Sr2CaTe3 in P-3m1 by DFT (LDA) (remark: doubtful: it includes the strain energy of another functional's geometry) -> formation energy -1.72 eV per atom